Calculated properties

compound; space group; functional; remark; energy of mixing from Sc4SbS2 and Sc4TaS2 in the Cmcm structure [meV/atom]
S4SbSc8Ta; Amm2; PET-MAD-S 1.6 (machine-learned potential); doubtful: the cell and its end members may not have kept one structure; -29.59